Compound & Symmetry & Functional & Result \\
\hline
Co₂BaP₂O₈ & R3̄, No. 148 & GGA-PBE & E_form -2.04 eV/atom \\
ordered Zn₀.₅Cd₀.₅Te & P4̄m2, No. 115 & Stillinger-Weber (force field) & atomic volume 31.1 A^3/atom \\